* Hf8C3N2 (space group C2/m): r2SCAN meta-GGA mean Bader charge (Hf) 1.37 e, mean Bader charge (C) -2.32 e, mean Bader charge (N) -2.00 e
* Sr2CrNpS6 (space group P21/c): r2SCAN meta-GGA mean Bader charge (Sr) 1.57 e, mean Bader charge (Cr) 1.44 e, mean Bader charge (Np) 2.00 e, mean Bader charge (S) -1.09 e
* La2SbTe (space group R-3m): r²SCAN+rVV10 mean Bader charge (La) 1.55 e, mean Bader charge (Sb) -1.71 e, mean Bader charge (Te) -1.40 e
* W6B4C (space group Pbam): r2SCAN meta-GGA mean Bader charge (W) 0.88 e, mean Bader charge (B) -0.89 e, mean Bader charge (C) -1.71 e
* RhPt3Zn (space group Cmcm): r2SCAN meta-GGA mean Bader charge (Rh) 0.07 e, mean Bader charge (Pt) -0.27 e, mean Bader charge (Zn) 0.73 e
* Ba8Au5 (space group C2/m): r2SCAN meta-GGA mean Bader charge (Ba) 0.97 e, mean Bader charge (Au) -1.55 e
* Nb10Sn7 (space group P-31m): r2SCAN meta-GGA mean Bader charge (Nb) 0.64 e, mean Bader charge (Sn) -0.92 e
* NH4HCO2 (space group Pc): r²SCAN+rVV10 mean Bader charge (C) 1.70 e, mean Bader charge (H) 0.42 e, mean Bader charge (O) -1.28 e, mean Bader charge (N) -1.23 e
* VF5 (space group Pnma): r²SCAN+rVV10 mean Bader charge (V) 2.61 e, mean Bader charge (F) -0.52 e
* Ba2Pt5B4 (space group C2/m): r2SCAN meta-GGA mean Bader charge (Ba) 1.33 e, mean Bader charge (Pt) -0.51 e, mean Bader charge (B) -0.03 e
* C6H16CaN14O10 (space group P-1): r²SCAN+rVV10 mean Bader charge (Ca) 1.68 e, mean Bader charge (C) 1.33 e, mean Bader charge (O) -1.25 e, mean Bader charge (N) -0.52 e, mean Bader charge (H) 0.63 e
* Zr2CoN (space group Cmcm): r2SCAN meta-GGA mean Bader charge (Zr) 1.62 e, mean Bader charge (Co) -1.27 e, mean Bader charge (N) -1.97 e
* Ca2PdCu3Ge4 (space group P-4m2): r2SCAN meta-GGA mean Bader charge (Ca) 1.42 e, mean Bader charge (Pd) -0.68 e, mean Bader charge (Cu) -0.27 e, mean Bader charge (Ge) -0.33 e
* SrSi6 (space group Cmcm): r2SCAN meta-GGA mean Bader charge (Sr) 1.40 e, mean Bader charge (Si) -0.23 e
* C12H13Br2OP (space group Cc): r²SCAN+rVV10 mean Bader charge (C) -0.19 e, mean Bader charge (H) 0.07 e, mean Bader charge (P) 3.15 e, mean Bader charge (O) -1.51 e, mean Bader charge (Br) -0.16 e
* ZrRhIrIn (space group I-4m2): r2SCAN meta-GGA mean Bader charge (Zr) 1.75 e, mean Bader charge (Rh) -0.85 e, mean Bader charge (Ir) -1.42 e, mean Bader charge (In) 0.53 e
* Na2AcPuTe4 (space group P2/m): r²SCAN+rVV10 mean Bader charge (Na) 0.86 e, mean Bader charge (Ac) 1.90 e, mean Bader charge (Pu) 1.63 e, mean Bader charge (Te) -1.31 e
* GaGe2Si (space group I-42d): r2SCAN meta-GGA mean Bader charge (Ga) 0.32 e, mean Bader charge (Ge) -0.30 e, mean Bader charge (Si) 0.29 e
* CsFeH3CP2O10 (space group P21/c): r²SCAN+U+rVV10 mean Bader charge (Cs) 0.93 e, mean Bader charge (Fe) 2.04 e, mean Bader charge (H) 0.67 e, mean Bader charge (C) 1.75 e, mean Bader charge (P) 3.88 e, mean Bader charge (O) -1.45 e
* SmTaO4 (space group P2/c): r2SCAN meta-GGA mean Bader charge (Sm) 2.27 e, mean Bader charge (Ta) 2.97 e, mean Bader charge (O) -1.31 e
* MgZrZnIn (space group Pmmm): r2SCAN meta-GGA mean Bader charge (Mg) 1.47 e, mean Bader charge (Zr) 0.93 e, mean Bader charge (Zn) -1.09 e, mean Bader charge (In) -1.32 e
* CrTa3S6 (space group P6322): r2SCAN meta-GGA mean Bader charge (Cr) 1.32 e, mean Bader charge (Ta) 1.65 e, mean Bader charge (S) -1.04 e
* CsRbMgPb (space group P21/m): r2SCAN meta-GGA mean Bader charge (Cs) 0.64 e, mean Bader charge (Rb) 0.70 e, mean Bader charge (Mg) 0.99 e, mean Bader charge (Pb) -2.32 e
* LaRh2Al9 (space group P6/mmm): r2SCAN meta-GGA mean Bader charge (La) 1.40 e, mean Bader charge (Rh) -5.25 e, mean Bader charge (Al) 1.01 e